* Hf₂W₃Ti₃Si₈ in Pmm2: PBE volume 15.6 A^3/atom
* KNaY₄Cu₂S₈ in Amm2: PET-OMAD-S (machine-learned potential) volume 21.4 A^3/atom
* Ti₄PdPt₃Sn₄ in P-43m: rSCAN volume 19.7 A^3/atom
* TaTiHf₄Nb₂Si₈ in Cmmm: PET-OMAD-S (machine-learned potential) volume 16.2 A^3/atom